- hafnium germanate in Cmmm, #65: PW91 electron band mass 0.34 m0
- ordered CuIn0.5Ga0.5O2 in P-3m1, #164, +1% uniaxial strain parallel to [0001]: GGA-PBEsol cell length a 3.125 Å, c-axis lattice parameter 11.66 Å, volumetric mass density 6.325 g cm⁻³, average nearest-neighbour interatomic distance 1.909 Å, distance from indium to the closest atom in its first coordination shell 2.150 Å, longest In bond length in the first coordination shell 2.150 Å